Within r2SCAN+rVV10, orthorhombic AgRbTe3U (Cmcm) is found to have an effective mass of electrons of 2.40 m_e.
tetragonal AgIn3Te4 (P-4m2) was studied in r2SCAN+rVV10, where its enthalpy of formation equals -0.25 eV/atom.
Within r2SCAN, hexagonal BaMg6Zn4 (P-6m2) is found to have a V/N of 21.8 Å³/atom.
Within r2SCAN, CsNa4Au3F12 (Im-3) is found to have an average partial charge on cesium by Bader partitioning of 0.92 e, an average partial charge on sodium by Bader partitioning of 0.91 e, an average partial charge on gold by Bader partitioning of 1.27 e and an average partial charge on fluorine by Bader partitioning of -0.69 e.
monoclinic Bi5In5Mg2 (C2/m) was studied in r2SCAN+rVV10, where its centroid of the occupied Bi 6p PDOS (EF = 0) equals -2.70 eV.
Within r2SCAN, monoclinic CdO3SrZn (P2_1/m) is found to have a Sr-site Vzz of -1.22 ×10²¹ V/m², a strontium electric field gradient (EFG) asymmetry parameter of 0.83, an absolute value of eQV_zz/h at the strontium nucleus of 9.03 MHz, a highest Sr NQR frequency of 1.42 MHz, a Cd-site Vzz of -4.47 ×10²¹ V/m² and a cadmium electric field gradient (EFG) asymmetry parameter of 0.41.
monoclinic Pd3Pt4Zr2 (C2/m) was studied in r2SCAN, where its computed SOC-corrected band gap equals 0.00 eV.
Within r2SCAN, Ca2Au3P (Pmm2) is found to have a colour parameter L* of 67, a CIELAB a* of 2, a b* value of -5 and a CIELAB chroma C* of 6.
hexagonal SiTi5 (P-62m) was studied in r2SCAN, where its mean imaginary part of the interband dielectric function from 800 to 2500 nm equals 44.
Within r2SCAN+U, K2NaMnF6 (I4/mmm) is found to have a V/N of 14.2 Å³/atom.
orthorhombic Cu2HgSe4Sn (Pmn2_1) was studied in r2SCAN+rVV10, where its shear modulus of elasticity equals 20.9 GPa, its Young's modulus equals 56.4 GPa, its Poisson's ratio ν equals 0.35, its density ρ equals 6.51 g/cm^3, its bulk modulus equals 62.5 GPa and its universal anisotropy factor AU equals 0.37. Experiment gives Cu2HgSe4Sn (tetragonal, I-42m) a density of 6.514 g/cm³ (calculated from lattice parameters, X-ray).
Within r2SCAN+rVV10, monoclinic MnSe3Zr (P2_1/m) is found to have a Mn-site Vzz of -1.24 ×10²¹ V/m², a manganese electric field gradient (EFG) asymmetry parameter of 0.47, an absolute value of eQV_zz/h at the manganese nucleus of 9.92 MHz, a highest Mn NQR frequency of 2.86 MHz, a Zr-site Vzz of 1.62 ×10²¹ V/m² and a zirconium electric field gradient (EFG) asymmetry parameter of 0.72.
hexagonal B2Ir3Tm (P6/mmm) was studied in r2SCAN, where its unscreened free-carrier plasma energy ħω_p equals 4.40 eV, its unscreened plasma energy (minimum over polarisation directions) equals 3.31 eV, its lowest plasmon frequency equals 10.94 eV, its total solar absorptance of an opaque surface equals 44 %, its light transmittance τv of a 10 nm layer equals 23 % and its hyperbolic window width equals 0.00 eV.
Within r2SCAN, rhombohedral CuGeNiSr (R3m) is found to have a ρλ along the worst axis of 117 ×10⁻¹⁶ Ω m².
orthorhombic Al2Ba2Ge2Sr (Immm) was studied in r2SCAN, where its imaginary dielectric function ε2 (interband only) at 3 eV equals 14 and its imaginary dielectric function ε2 (interband only) at 5 eV equals 6.1.
Within r2SCAN, trigonal CuGa2Sc3 (P-3m1) is found to have a Drude plasma energy ħΩ_p of 2.64 eV, a r.m.s. Fermi speed of 2.98 ×10⁵ m/s, a figure of merit ρ0λ of 23.1 ×10⁻¹⁶ Ω m², a lowest plasma frequency ωp of 2.51 eV, a maximum plasma energy ħω_p of 2.71 eV and a figure of merit ρλ along the optimal transport axis of 22.2 ×10⁻¹⁶ Ω m².